compound  symmetry  system  theory  result
famatinite (Cu3SbS4)  -  (1 0 2) facet  DFT (r2SCAN)  WF 5.38 eV
silver thiophosphate  Pmn21, no. 31  (1 2 0) facet  DFT (r2SCAN)  surface energy per unit area 0.21 J m-2
CoNbTe5  Cmcm, no. 63  -  r2SCAN+rVV10  theoretical energy gap 0.00 eV
barium zinc oxysulfide  Cmcm, no. 63  -  DFT (r2SCAN)  magnetization M 0.00 μB per atom
rhombohedral copper scandium oxide  -  -  r2SCAN+rVV10  magnetization M 0.00 μB per atom
Ba4CdSn11O16  Pm, no. 6  -  r2SCANh  average volume per atom 19.5 Å^3/atom
La5In2Ge  I4/mcm, no. 140  -  DFT (r2SCAN)  E_form -0.63 eV/atom
ruthenium  -  plane: (0 0 1), along: 1 0 0  DFT (r2SCAN)  theoretical shear strength 19.6 GPa; shear strain γ at the maximum of the stress–strain curve 15 %
Zr3N  Cmcm, no. 63  -  DFT (r2SCAN)  E_form -0.91 eV/atom
ZrZnAl2  P4/mmm, no. 123  NM calculation  DFT (r2SCAN)  theoretical energy gap 0.00 eV
Ba3Ti2O6  I4/mmm  (001) surface  DFT (r2SCAN)  surface energy per unit area 0.35 J m-2
La4MgMo2O12  P-1, no. 2  -  r2SCAN+U  incompressibility 107 GPa
Y2Zr3Si4  P21/c  (001) surface  r2SCAN+rVV10  surface energy per unit area 1.92 J m-2
BiInS2  P21/m, no. 11  -  DFT (r2SCAN)  E_form -0.55 eV/atom
OsSbS  P21/c, no. 14  (0 1 0) facet  the study of adsorption in HSE06 (starting from r2SCAN+rVV10's structures)  CO adsorption energy (HSE06) -2.33 eV
MgCd2Se3  Cmc21  -  G0W0 with spin-orbit coupling  theoretical energy gap 2.56 eV